Compound & Space group & Method & Result \\
\hline
Ba$_2$CrO$_4$F$_2$ & C2, #5 & r2SCAN+rVV10 & formation energy -3.1 eV per atom \\
rock salt zinc telluride & - & r2SCAN+rVV10 & width of the clear window above the lowest plasmon 0.74 eV; width of the hyperbolic range of photon energy 0.00 eV; chroma C* 10; lightness L* 72; redness a* -3; yellowness b* -9 \\
Y$_2$ThRh$_9$H$_3$ & P-3m1, #164 & DFT (r2SCAN) & phonon-limited resistivity at 300 K 24 μΩ cm \\
Mo$_5$SiP$_2$ & I4/mcm, #140 & DFT (r2SCAN) & magnetic moment 0.0 μB per atom \\
Bi$_2$GaReO$_8$ & Amm2, #38 & DFT (r2SCAN) & magnetic moment 0.0 μB per atom \\
La$_3$Lu$_4$Pd$_2$Ag$_3$ & P4/mmm, #123 & DFT (r2SCAN) & volume 24 Å³ per atom \\
WTc$_3$AlB$_4$ & Imm2, #44 & DFT (r2SCAN) & magnetic moment 0.0 μB per atom \\
CaCl2F8 & I422 & DFT (r2SCAN) & density 2.75 g/cm³; energy above competing phases 58 meV/atom; cohesive energy 2.65 eV/atom \\
RbBr2F & P4/mmm & r2SCAN+rVV10 & formation energy -1.5 eV per atom \\
ReSi$_2$CN$_3$ & R3m, #160 & hybrid DFT (HSE06) & theoretical least direct gap 2.84 eV \\
thorium nitride bromide (ThNBr) & P4/nmm, #129 & DD-r2SCANH with spin-orbit coupling & theoretical band gap 4.0 eV \\
CsVTeO$_6$ & P4$_1$, #76 & r2SCAN, of the electrons alone, at long wavelengths & refractive index 2.198; birefringence 0.074 \\
Ca$_2$IrH$_4$ & I4/mmm, #139 & DFT (r2SCAN) & phonon-limited resistivity at 300 K along the best direction in r2SCAN 30.90 μΩ cm; ratio of the highest to the lowest resistivity by direction in r2SCAN 1.24; phonon-limited resistivity at 77 K by Ziman's formula in r2SCAN 3.45 μΩ cm; rise of the phonon-limited resistivity with temperature at 300 K in r2SCAN 0.458 % per K; Drude lifetime of the electrons at 300 K in r2SCAN 17.3 fs; plasma energy in r2SCAN 2.93 eV \\
LaSnH & Cmcm & DFT (r2SCAN) & theoretical band gap 0.0 eV \\
Bi$_2$TeO$_6$ & Cmce, #64 & DFT (r2SCAN) & electronic permittivity 5.41 \\
BaCdSnAs & P4/nmm, #129 & DFT (r2SCAN) & formation energy -0.7 eV per atom \\